First-principles data

When MnNbF<sub>6</sub> (P-1) is calculated with r2SCAN+U, the VB1–VB2 splitting in the spin channel of the VBM is 2.28 eV.

We ran DFT-r2SCAN on SrPt2Ga4 (Pnma) and found that its resistivity–mean free path product along the worst axis is 43.6 ×10⁻¹⁶ Ω m².

We ran DFT-r2SCAN on Sc2Ta (C2/m) and found that its tantalum electric field gradient (V<sub>zz</sub>) is -10.2 ×10²¹ V/m², its Ta quadrupolar asymmetry parameter η<sub>Q</sub> is 0.44, its magnitude of the Ta quadrupole coupling constant is 785 MHz and its highest Ta NQR frequency is 165 MHz.

We ran r2SCAN+rVV10 on C<sub>14</sub>H<sub>20</sub>N<sub>2</sub>O<sub>4</sub> (C2/c) and found that its nitrogen electric field gradient (V<sub>zz</sub>) is -5.05 ×10²¹ V/m², its N quadrupolar asymmetry parameter η<sub>Q</sub> is 0.60, its magnitude of the N quadrupole coupling constant is 2.50 MHz and its highest N NQR frequency is 2.25 MHz.

We ran r2SCAN+U on NiCoCrO4 (P4122) and found that its formation enthalpy is -1.64 eV per atom.

We ran r2SCAN with spin–orbit coupling on CsK3Ag2P2 (Pm) and found that its electronic band gap at the r2SCAN+SOC level is 1.36 eV.

We ran r2SCAN+rVV10 on C<sub>2</sub>H<sub>6</sub>AlBr<sub>3</sub>Te (Pbcm) and found that its electron DOS effective mass is 1.4 m_e, its effective density of states at the conduction band edge at 300 K is 4e+19 per cm³, its ΔE to next CB is 0.00 eV, its hole effective mass m<sub>p</sub>* is 1.7 m_e, its density of states effective mass of holes is 2.8 m_e and its N<sub>V</sub> (300 K) is 1.1e+20 per cm³.

When Rb3TaCl2F6 (C2/m) is calculated with r2SCAN shifted to the HSE06 gap, the static refractive index n(0) is 1.47, the ε<sub>∞</sub> is 2.15, the refractive index at 589 nm is 1.48, the double refraction at long wavelengths is 0.008, the birefringence Δn at 589 nm is 0.009 and the Abbe number (ν<sub>d</sub>) is 57.

When Ba<sub>3</sub>IrO<sub>6</sub> (P4/mnc) is calculated with DFT-r2SCAN, the barium 5p occupation number per atom is 5.9, the centroid of the occupied Ba 5p PDOS (E<sub>VBM</sub> = 0) is -11.60 eV, the iridium 5d occupation number per atom is 6.0, the centroid of the occupied Ir 5d PDOS (E<sub>VBM</sub> = 0) is -4.92 eV, the oxygen 2p occupation number per atom is 5.1 and the centroid of the occupied O 2p PDOS (E<sub>VBM</sub> = 0) is -2.46 eV.

We ran r2SCAN+rVV10 on Ca<sub>2</sub>GeSe<sub>3</sub> (Immm) and found that its V/N is 24.7 Å3/atom.

We ran DFT-r2SCAN on Co<sub>3</sub>Ge (Cmcm) and found that its DOS at the Fermi level is 0.55 per eV per atom.

When Ta<sub>4</sub>ZnGeC<sub>2</sub> (P-6m2) is calculated with DFT-r2SCAN, the resistivity–mean free path product along the worst axis is 23.0 ×10⁻¹⁶ Ω m².

We ran DFT-r2SCAN on Hg<sub>2</sub>IrF<sub>8</sub> (C2/m) and found that its N<sub>V</sub> (300 K) is 6e+20 per cm³, its VB1–VB2 splitting in the spin channel of the VBM is 0.26 eV and its separation of the valence-band edges of the two spin channels is 0.29 eV.

We ran r2SCAN+U on Ni<sub>2</sub>FeV<sub>3</sub>(PO<sub>4</sub>)<sub>6</sub> (P1) and found that its electron DOS effective mass is 17 m_e, its effective density of states at the conduction band edge at 300 K is 1.7e+21 per cm³, its energy separation to the next conduction band of the same spin is 0.01 eV, its density of states effective mass of holes is 14 m_e, its N<sub>V</sub> (300 K) is 1.4e+21 per cm³ and its VB1–VB2 splitting in the spin channel of the VBM is 0.21 eV.

We ran r2SCAN+U on Cd<sub>2</sub>MnPaO<sub>6</sub> (P-1) and found that its closest Mn–O contact distance is 1.94 Å, its closest Pa–O contact distance is 2.11 Å and its closest Cd–O contact distance is 2.16 Å.

We ran DFT-r2SCAN on MgMnRu<sub>2</sub> (P4/mmm) and found that its position of the reflectivity dip is 410 nm and its reflectance R(λ<sub>dip</sub>) is 52 %.